First-principles data

Calculations on gaseous BCl(OH2) (name: aquachloroboron) with binary-encounter-Bethe (BEB) theory on Hartree-Fock orbitals with an ωB97M-V threshold (remark: not checked against measurements) yield a total electron-impact ionization cross section at 100 eV of 6.94 Å², a total electron-impact ionization cross section at 200 eV of 5.57 Å², a total electron-impact ionization cross section at 500 eV of 3.30 Å² and a total electron-impact ionization cross section at 1000 eV of 2.01 Å².

Calculations on the gas-phase reaction Ru(dmbd)(CO)2 + cyclo[NHSiH2NHSiH2] → RuH(cyclo[NSiH2NHSiH2])(dmbd)(CO)2 (second reactant: a molecular model of a silazane ring of two Si; surface modeled: silicon nitride; dmbd: 2,3-dimethylbutadiene) with r2SCAN-D4//ωB97X-D3(BJ) (remark: not checked against measurements; the pair has a much lower bound form, so the molecule may stay on the site instead; a structure keeps a stray imaginary mode) yield a reaction enthalpy at 298 K of -0.5 kJ/mol.

With LAK on r2SCAN geometries, we obtain for an O atom (bonded to 2 In and 1 Ga at 1.89 to 2.17 Å) in amorphous In-Ga-Zn oxide (In:Ga:Zn = 1:2:1) (defect-free, quenched sample 2) (remark: such values missed their lab check; a learned potential made the glass) a quadrupole coupling C_Q of ¹⁷O of 3.68 MHz.

With r2SCAN-D4//PBE0-D3(BJ), we obtain for the gas-phase reaction Ru(hfac)2(CO)2 → Ru(hfac)(CO)2 + hfac (hfac: hexafluoroacetylacetonato) (remark: not checked against measurements) a bond dissociation enthalpy at 298 K of 343.7 kJ/mol.